Crystal, Symmetry, System, Functional, Remark, Result
rutile germania, P4₂/mnm, "mercury on the germanium site, charge -1, spin 1/2, about D2h symmetry, nucleus: O with 3 Ge at 1.87 to 1.90 Å, 4.46 Å from the atom with the most spin, mean of 8 alike", PBEsol on HSE06 geometries, -, ¹⁷O Fermi contact term -2.15 MHz; electron–nuclear dipolar coupling constant T for ¹⁷O (A∥ = A_iso + 2T) -1.97 MHz; ¹⁷O CQ 7.79 MHz; spin density integrated over the atom's Voronoi cell 0.011 electrons
low quartz (silica), -, "pair made of arsenic on the silicon site and gallium on the silicon site, charge +1, spin 1/2, about C1 symmetry, nucleus: O with 1 Si at 1.70 Å and 1 Ga at 1.94 Å, with the most spin", HSE, "HSE06, which gave the structure, may spread the hole too far", ¹⁷O Fermi contact term -49.6 MHz; electron–nuclear dipolar coupling constant T for ¹⁷O (A∥ = A_iso + 2T) -128 MHz; ¹⁷O CQ -13.4 MHz; η 0.55; spin density integrated over the atom's Voronoi cell 0.849 electrons; spin-up minus spin-down s occupation in the atom's PAW sphere 0.012 electrons
o-hafnia, Pca2₁, "pair made of silicon on the hafnium site and tantalum on the hafnium site, charge -2, spin 1/2, about C1 symmetry, nucleus: O with 1 Ta at 1.99 Å and 2 Hf at 2.05 to 2.15 Å, 1.99 Å from the atom with the most spin", DD-PBE0 on HSE06 geometries, the electron may be partly the host's own, ¹⁷O Fermi contact term 2.81 MHz; electron–nuclear dipolar coupling constant T for ¹⁷O (A∥ = A_iso + 2T) -2.75 MHz; ¹⁷O CQ 1.79 MHz; spin density integrated over the atom's Voronoi cell 0.028 electrons
monoclinic zirconium dioxide, -, "pair made of hafnium on the zirconium site and titanium on the zirconium site, charge -1, spin 1/2, about C1 symmetry, nucleus: O with 3 Zr at 2.14 to 2.25 Å and 1 Ti at 2.20 Å, 2.2 Å from the atom with the most spin", PBEsol on HSE06 geometries, -, ¹⁷O Fermi contact term 2.60 MHz; electron–nuclear dipolar coupling constant T for ¹⁷O (A∥ = A_iso + 2T) -1.56 MHz; ¹⁷O CQ -0.61 MHz; spin density integrated over the atom's Voronoi cell 0.011 electrons